Simulation summary

According to HSE06 + spin-orbit coupling, the Se_Si impurity at film site 2 in wide sample 3 of the Si/a-Ti0.50Si0.50 interface (local coordination 4 Ti + 2 Si) has an E_seg (bulk → site) of -2.10 eV and a change in electron Schottky barrier height of -0.0225 eV. According to r2SCAN (VASP, relaxed), a-Ti0.33Si0.67/Si (contact sample 4, dopant: In_Si, plane 2, site 2, NN: 4 Si) has an E_seg (bulk → site) of -0.688 eV, a change in electron Schottky barrier height of 0.291 eV and an extra volume due to the impurity atom of 5.19 Å^3. At the r2SCAN (VASP, relaxed) level, P substituting for Si in atomic layer 1 (site 3, coordinated by 2 Ti, 1 Ge and 2 Si) in sample 16 of an amorphous Ti0.50(Si,Ge)0.50 contact on Si0.5Ge0.5 shows an E_seg (bulk → site) of -1.36 eV, a change in electron Schottky barrier height of -0.119 eV and an extra volume due to the impurity atom of 0.401 Å^3. According to r2SCAN (VASP, unrelaxed), As for Ge in the film (site 17, with 5 Ti, 1 Ge and 3 Si as neighbours) at a contact of amorphous Ti0.50(Si,Ge)0.50 on Si0.5Ge0.5, wide sample 3 has an E_seg (bulk → site) of -1.17 eV and a change in electron Schottky barrier height of -0.00306 eV.